CaCdSi2O4(OH)4 (P1)
functional: PBEsol, on the structure from r²SCAN+rVV10, of the electrons alone
PBEsol refractive index: 1.781
birefringence Δn calculated with PBEsol: 0.015

Cu$_6$IrO$_8$Cl (Fm-3m)
functional: r²SCAN
density: 6.61 g cm⁻³
decomposition energy (negative if stable): -11 meV/atom
cohesive energy E$_c$: 4.20 eV atom⁻¹

NbCoSi (Pnma)
functional: GGA-PBEsol
volume: 13.0 Å³/atom

Rb$_2$Ag$_2$HfS$_4$ (rubidium silver hafnium sulfide) (C222)
functional: r²SCAN+rVV10
total magnetic moment per atom: 0.00 Bohr magnetons per atom

Li4AgI5 (I-4)
functional: r²SCAN+rVV10
volume: 32.4 Å³/atom

KCuCl2 (C2/m)
functional: r²SCAN+rVV10
formation energy from the elements: -1.38 eV atom⁻¹

LiAgB$_2$O$_4$ (P-1)
functional: r²SCAN+rVV10
formation energy from the elements: -2.11 eV atom⁻¹

LiCu$_5$Si$_2$ (lithium copper silicide) (Pmm2)
functional: r²SCAN
volume: 11.7 Å³/atom